DFT results

formula, symmetry, theory, volume [Å³ per atom]
cesium perrhenate, "I4₁/a, no. 88", r2SCANh, 21.4